DFT results

crystal, case, functional, on-site force constant of Mo along the softest direction [eV/Å²], on-site force constant of Mo along the intermediate principal axis [eV/Å²], largest eigenvalue of the on-site force-constant matrix of Mo [eV/Å²]
diamond (carbon), "Mo(C) center, q = +2, Mo displaced from the lattice site after relaxation", r2SCAN, 34.9, 67.5, 67.5